Simulation summary

HfO2 (space group Pca21), vacancy of Hf next to a vacancy of O, charge -3, spin 1/2, on the O site with 3 Hf at a mean 2.10 Å, about C1 symmetry, nucleus: O with 4 Hf at 2.07 to 2.25 Å, 5.41 Å from the atom with the most spin by r2SCAN on HSE06 geometries (remark: the electron may be partly the host's own) → ¹⁷O nuclear quadrupole coupling e²Qq/h -1.27 MHz, spin density integrated over the atom's Voronoi cell 0.015 electrons
ordered Hf0.5Zr0.5O2 (space group #7), Fe_Hf, polar orthorhombic phase, Hf and Zr in alternate (001) planes, charge +2, spin 2, about C1 symmetry, nucleus: O with 1 Fe at 1.85 Å, 2 Zr at 2.19 to 2.65 Å and 1 Hf at 2.35 Å, 1.85 Å from the atom with the most spin by r2SCAN on HSE06 geometries (remark: a lower, rearranged state exists; the ground state is unsure) → ¹⁷O nuclear quadrupole coupling e²Qq/h -5.82 MHz, spin density integrated over the atom's Voronoi cell 0.076 electrons
4H-carborundum (space group #186), O_C-O_C complex, 4H polytype, charge +1, spin 1/2, on the hexagonal site of C and the hexagonal site of C, about C1 symmetry, nucleus: O with 2 Si at 1.68 to 1.71 Å, part of the defect, 2.32 Å from the atom with the most spin by DD-PBE0 on HSE06 geometries (remark: this charge is never the stable one; the sign means little, as η is near 1) → ¹⁷O nuclear quadrupole coupling e²Qq/h 4.72 MHz
monoclinic zirconium oxide (space group #14), As_Zr, charge -2, spin 1/2, about C1 symmetry, nucleus: O with 3 Zr at 2.05 to 2.16 Å, 2.42 Å from the atom with the most spin by PBEsol on HSE06 geometries (remark: this charge is never the stable one; the sign means little, as η is near 1) → ¹⁷O nuclear quadrupole coupling e²Qq/h 0.50 MHz
α-quartz silicon(IV) oxide, Tc_Si, charge +2, spin 1/2, about C2 symmetry, nucleus: O with 1 Si at 1.74 Å and 1 Tc at 1.74 Å, 1.74 Å from the atom with the most spin, mean of 2 alike by r2SCAN on HSE06 geometries → ¹⁷O nuclear quadrupole coupling e²Qq/h -4.47 MHz, spin density integrated over the atom's Voronoi cell 0.099 electrons
β-gallia, O_i-Al_Ga complex, charge +1, spin 1/2, on the Ga site with 6 O at a mean 2.00 Å, about C1 symmetry, nucleus: O with 1 O at 1.31 Å and 1 Al at 1.91 Å, part of the defect and with the most spin by r2SCAN on HSE06 geometries → ¹⁷O nuclear quadrupole coupling e²Qq/h 14.4 MHz, spin density integrated over the atom's Voronoi cell 0.482 electrons
magnesium monoxide (MgO) (space group #225), O_i, charge +1, spin 1/2, about C2h symmetry, nucleus: O with 6 Mg at 2.09 to 2.17 Å, 2.43 Å from the atom with the most spin, mean of 2 alike by r2SCAN on HSE06 geometries → ¹⁷O nuclear quadrupole coupling e²Qq/h -0.33 MHz, spin density integrated over the atom's Voronoi cell 0.057 electrons
corundum (aluminium oxide), V_Al-C_Al complex, charge 0, spin 1, about C1 symmetry, nucleus: O with 4 Al at 1.85 to 2.07 Å, 2.45 Å from the atom with the most spin by PBEsol on HSE06 geometries (remark: the ground state is unsure; the sign means little, as η is near 1) → ¹⁷O nuclear quadrupole coupling e²Qq/h 0.60 MHz
wurtzite ZnO (space group P63mc), Ga on Zn's site next to a vacancy of Zn, charge 0, spin 1/2, about C1 symmetry, nucleus: O with 4 Zn at 1.96 to 1.99 Å, 3.01 Å from the atom with the most spin, the higher in isotropic coupling's size of 2 such by r2SCAN on HSE06 geometries → ¹⁷O nuclear quadrupole coupling e²Qq/h -0.60 MHz, spin density integrated over the atom's Voronoi cell 0.041 electrons
indium gallium zinc oxide (InGaZnO4) (space group #10), V_In-Si_Ga complex, Ga and Zn ordered in rows, charge -1, spin 1/2, on the In site with 6 O at a mean 2.19 Å, about C1 symmetry, nucleus: O with 1 Zn at 2.02 Å and 2 In at 2.24 Å, with the most spin by r2SCAN on HSE06 geometries → ¹⁷O nuclear quadrupole coupling e²Qq/h -12.2 MHz, spin density integrated over the atom's Voronoi cell 0.798 electrons
rutile titanium(IV) oxide, Fe_Ti, charge +2, spin 2, about Cs symmetry, nucleus: O with 3 Ti at 1.91 to 2.01 Å, 4.09 Å from the atom with the most spin, mean of 2 alike by HSE06 (remark: the sign means little, as η is near 1) → ¹⁷O nuclear quadrupole coupling e²Qq/h 1.69 MHz, η 0.90
sinoite (disilicon dinitride oxide), V_Si-V_O complex, charge -3, spin 1/2, about C1 symmetry, nucleus: O with 2 Si at 1.63 Å, 3.75 Å from the atom with the most spin by r2SCAN on HSE06 geometries → ¹⁷O nuclear quadrupole coupling e²Qq/h -5.25 MHz, spin density integrated over the atom's Voronoi cell 0.003 electrons